Crystal	Space group	Method	Remark	Formation energy [eV per atom]
Y3GaN4	R-3m	vdW-DF-cx	-	-1.7
Mg-Gd-Ga compound Mg<sub>16</sub>GdGa<sub>12</sub>	I-43m, cubic	PBE+U	-	-0.2
cubic antiperovskite Ca3GeO	Pm-3m	SevenNet-0 (machine-learned potential)	-	-1.6
Cd<sub>2</sub>TiSiO<sub>6</sub>	P4/mmm, tetragonal	DFT (PBEsol)	doubtful: it includes the strain energy of another functional's geometry	-2.1
GeSi<sub>2</sub>O<sub>6</sub>	C222, orthorhombic	DFT (PBEsol)	-	-2.4
molybdenum niobium nitride MoNbN<sub>2</sub>	P321, trigonal	MACE-MPA-0 (machine-learned potential)	-	-0.6
LaYH<sub>2</sub>O<sub>4</sub>	Pm, monoclinic	DFT (PBEsol)	-	-2.7
Mg<sub>3</sub>S<sub>2</sub>Te	P3m1, trigonal	r2SCAN meta-GGA	-	-1.4